Relaxed structures from a DFT study of Si on Hf's site next to Ti on Hf's site in HfSiO4 (I41/amd)

They can include metastable forms, forms that only their symmetry keeps from distorting, and reference structures, such as a clean host or a free molecule. Many lattices were held, and may come from another functional. Learned potentials proposed many of the starting structures, and made any amorphous part.

A supercell with the defect (28 Hf, 120 O, 31 Si and 1 Ti atoms, charge +1, net moment 1 μB), relaxed in HSE06:
180
Lattice="9.8718 3.2906 8.9562 3.2906 -9.8718 -8.9562 -3.2906 9.8718 -8.9562" pbc="T T T"
O -0.003 0.436 -16.746
Si -0.003 1.658 -15.677
O 1.191 -1.665 -15.276
O 1.213 1.651 -14.596
Hf 3.304 1.632 -14.202
O 3.285 -0.445 -13.788
O -0.001 3.743 -13.124
Si 3.288 -1.651 -12.698
Hf 0.007 1.653 -12.736
O 2.095 1.645 -12.281
O 4.523 1.646 -12.302
O 2.062 -4.843 -12.232
O 2.079 -1.638 -11.607
O 4.504 -1.641 -11.617
Si 3.292 -4.898 -11.173
Si 3.32 1.651 -11.22
Hf 0.005 4.946 -11.206
O 0.046 0.434 -10.84
O 6.592 0.436 -10.793
O 0.049 2.861 -10.835
O 6.565 2.866 -10.784
O 3.286 -6.123 -10.102
O 3.302 -3.695 -10.076
O 3.356 0.465 -10.105
O 3.35 2.837 -10.103
Si 0.098 1.644 -9.796
Hf 3.286 -8.213 -9.66
Hf 3.292 -1.62 -9.705
Si 6.59 1.648 -9.721
Hf 3.283 4.927 -9.707
O 5.372 -1.625 -9.299
O 1.219 -1.532 -9.283
O -1.201 4.829 -9.281
O 1.219 4.844 -9.292
O 5.354 4.934 -9.287
O 1.334 1.636 -8.673
O 5.399 -4.94 -8.621
O 5.337 1.647 -8.637
O 7.757 1.656 -8.599
O -1.211 8.186 -8.614
Ti 3.476 1.65 -8.348
Hf 3.314 -4.894 -8.203
Si 6.583 -1.637 -8.214
Si 0.015 4.748 -8.199
Si 6.562 4.946 -8.198
O 3.293 -6.991 -7.792
O 3.295 -2.77 -7.805
O 3.28 -0.315 -7.827
O 3.267 3.615 -7.819
O 3.287 6.074 -7.808
Si 0.291 1.653 -7.274
O 0.082 3.423 -7.191
O 6.586 -2.847 -7.127
O 6.557 -0.411 -7.14
O 0.058 -0.148 -7.15
O 6.537 3.721 -7.123
O -0.006 5.957 -7.108
O 6.565 6.167 -7.12
Hf 6.62 -4.942 -6.724
Si 3.291 -1.542 -6.736
Hf 6.548 1.65 -6.687
Si 3.28 4.849 -6.729
Hf -0.007 8.171 -6.727
O 4.204 1.649 -6.422
O 2.081 -4.885 -6.318
O 4.514 -4.907 -6.323
O 8.62 1.641 -6.306
O 2.079 8.191 -6.314
O 4.508 8.219 -6.313
O 1.599 1.595 -6.157
O 2.064 -1.57 -5.66
O 4.496 -1.583 -5.644
O 8.656 -1.634 -5.638
O 2.064 4.876 -5.647
O 4.492 4.893 -5.64
O 8.649 4.941 -5.648
Si 3.006 1.644 -5.291
Si 3.301 -4.906 -5.239
Hf 6.58 -1.651 -5.231
Si 9.85 1.637 -5.234
Hf -0.003 4.91 -5.174
Hf 6.567 4.948 -5.22
Si 3.293 8.213 -5.227
O 6.588 -6.153 -4.826
O 6.583 -3.722 -4.819
O 6.52 0.445 -4.836
O 6.529 2.849 -4.831
O -0.008 7.009 -4.833
O 6.591 7.028 -4.826
O -0.083 2.984 -4.601
O 3.298 -3.694 -4.157
O 3.164 0.445 -4.183
O 3.16 2.847 -4.19
O 9.859 2.858 -4.165
O 3.306 9.435 -4.153
O 9.909 -3.726 -4.136
O 9.858 0.432 -4.146
O 3.293 6.999 -4.147
Si 6.583 -4.941 -3.744
Hf 3.299 -1.623 -3.744
Hf 9.876 -1.65 -3.731
Si 6.548 1.645 -3.732
Hf 3.285 4.918 -3.738
Si 6.587 8.226 -3.732
Si -0.041 1.759 -3.634
O 1.226 -1.685 -3.317
O 5.367 -1.643 -3.323
O 7.792 -1.639 -3.325
O 5.38 4.934 -3.314
O 7.806 4.932 -3.334
O 1.221 5.005 -3.292
O 5.371 -4.946 -2.656
O 7.79 -4.942 -2.655
O 5.337 1.65 -2.658
O 7.776 1.637 -2.664
O 5.376 8.22 -2.653
O 7.804 8.245 -2.657
O 1.194 1.662 -2.595
Hf 3.269 1.644 -2.25
Hf 9.865 1.645 -2.253
Hf 9.85 -4.923 -2.233
Si 6.582 -1.647 -2.238
Si 6.604 4.931 -2.234
Hf 3.295 8.214 -2.244
O 3.299 -2.876 -1.823
O 9.868 -2.84 -1.815
O 3.292 -0.444 -1.831
O 9.855 -0.401 -1.81
O 3.312 3.718 -1.84
O 3.322 6.147 -1.82
O 6.583 -2.865 -1.154
O 6.58 -0.438 -1.151
O 6.568 10.3 -1.152
O 6.636 3.722 -1.148
O 6.644 6.139 -1.146
Si 3.292 -1.664 -0.746
Si 9.874 -1.619 -0.74
Hf 6.58 1.646 -0.74
Si 3.33 4.928 -0.744
Hf 6.59 8.211 -0.736
O 11.074 -4.928 -0.301
O 2.083 1.637 -0.325
O 4.511 1.63 -0.338
O 8.668 1.755 -0.325
O 4.51 8.229 -0.336
O 4.498 -1.689 0.346
O 11.084 -1.598 0.35
O 4.544 4.922 0.345
O 8.666 -1.623 0.352
O 8.861 4.924 0.367
Si 3.302 1.62 0.747
Hf 6.572 11.511 0.749
Hf 6.58 -1.671 0.753
Si 9.882 1.836 0.758
Hf 6.647 4.929 0.796
O 6.599 0.413 1.158
O 6.588 2.842 1.152
O 6.585 7.015 1.156
O 6.587 9.436 1.157
O 3.298 0.396 1.824
O 9.872 0.612 1.841
O 3.308 2.835 1.832
Hf 9.875 -1.621 2.218
Si 6.602 1.632 2.234
Si 6.587 8.223 2.244
O 7.846 4.932 2.595
O 5.408 4.939 2.657
O 5.389 1.631 3.317
O 7.82 1.657 3.316
O 7.798 8.206 3.329
Hf 9.888 1.604 3.748
Si 6.669 4.94 3.708
O 9.866 -0.426 4.13
O 9.72 3.65 4.406
O 6.621 3.73 4.811
Hf 6.585 1.659 5.204
O 8.683 1.685 5.637
O 8.634 4.923 6.394
Si 9.896 1.649 6.734
O 9.889 2.855 7.82
